First-principles data

Calculations on Y3AlSe2 (space group Immm, No. 71) with HSE06 yield a mean density of states in a window of roughly ±0.2 eV centred on E_F of 0.179 states/eV per atom. Calculations on the (0001) surface of Pd3Te2 (space group R32, No. 155) (slab thickness = 5.3 Å) with PBEsol yield an E_vac − E_F of 4.64 eV. Calculations on the (010) surface of In2Al3Sb5 (space group Imm2, No. 44) (slab thickness = 11.1 Å) with HSE06 yield an EA of 3.92 eV. Calculations on the (101) surface of BaSr2Sc2O6 (space group I4/mmm, No. 139) (slab thickness = 4.0 Å) with HSE06 yield an average distance from each atom to its closest neighbor of 2.128 Å, a vertical distance between the film's topmost and bottommost nuclei of 3.567 Å and a minimum nearest-neighbour distance of 1.949 Å. With PBEsol, we obtain for a neutral Cu vacancy (VCu) (next to 2 Cu and 10 Pt) in Pt2Cu (space group P-1, No. 2) (36-atom simulation cell) a mean density of states in a window of roughly ±0.4 eV centred on E_F of 0.910 states/eV per atom. Calculations on ScTiNi (space group P-62m, No. 189) with PBEsol yield a mean density of states in a window of roughly ±0.2 eV centred on E_F of 0.738 states/eV per atom, a modulus of rigidity (Hill average) of 30.74 GPa, a polycrystalline Young's modulus (Hill) of 84.78 GPa, an elastic stiffness coefficient c11 of 149.9 GPa, an elastic stiffness coefficient c12 of 124.1 GPa and an elastic stiffness coefficient c13 of 82.28 GPa. With SevenNet-0 (machine-learned potential), we obtain for Ba3Mg3CdAu4 (space group Cm) a B_0 of 36 GPa. Calculations on the (010) surface of LuH2O2Cl (space group P21/m) (6.9 Å film) with PET-MAD-S 1.6 (machine-learned potential) yield a surface energy per unit area of 0.61 J/m^2. With vdW-DF3-opt1, we obtain for Ge-site Se (SeGe) in LiNbO3-type zinc metagermanate (space group R3c, No. 161) (sublattice concentration 1/8) a calculated largest energy gap near the Fermi level of 1.932 eV and a calculated ε(lowest unoccupied) − ε(highest occupied) of 1.932 eV. Calculations on a neutral Y vacancy (VY) in Y2Ir4RhB4 (space group Fmmm, No. 69) (33-atom simulation cell) with MS-B86bl yield a mean density of states in a window of roughly ±0.4 eV centred on E_F of 0.172 states/eV per atom. Calculations on Si-site In (InSi) in silicon ditelluride (space group C2/c, No. 15) (sublattice concentration 1/12) with r2SCAN+D3(BJ) yield a lattice parameter a of 11.46 Å, a lattice parameter b of 6.801 Å, a lattice parameter c of 6.501 Å, an avg. dopant–NN distance (4 neighbors) of 2.786 Å and a relative variation of the volume per atom of 0.135 %. Calculations on Sb2TaVO8 (space group Cm, No. 8) with PBEsol+U yield a CBM effective mass of 2.08 mₑ. Calculations on CsLi2Sb (space group Pmmn) with HISS yield a calculated largest energy gap near the Fermi level of 1.630 eV and a calculated ε(lowest unoccupied) − ε(highest occupied) of 1.630 eV. With LDA, we obtain for the (110) surface of MgZrPdAg (space group F-43m, No. 216) (slab thickness = 9.3 Å) (remark: doubtful: it includes the strain energy of another functional's geometry) a surface energy per unit area of 1.53 J/m^2. With HSE06, we obtain for GaAl3BAs5 (space group Imm2, No. 44) a calculated min. direct gap of 1.541 eV. With rev-vdW-DF2, we obtain for TaW2MoAs6 (space group Cm, No. 8) a mean density of states in a window of roughly ±0.4 eV centred on E_F of 0.421 states/eV per atom.